Computed values

PET-OMAD-S (machine-learned potential) run on Pb₆Se₅Te [P-3m1] finished: shear modulus (Hill average) = 21.70 GPa, Young's modulus (Hill average) = 56.30 GPa, elastic constant C11 = 75.37 GPa, elastic constant C12 = 24.55 GPa, elastic constant C13 = 39.51 GPa, elastic constant C33 = 58.75 GPa
MACE-MPA-0 (machine-learned potential) run on YPtAg [Cmcm] finished: shear modulus (Hill average) = 30.71 GPa, Young's modulus (Hill average) = 82.59 GPa, Poisson's ratio (Hill average) = 0.344, longitudinal speed of sound in a polycrystal = 3.536 km/s, transverse speed of sound in a polycrystal = 1.722 km/s, elastic Debye temperature = 209.0 K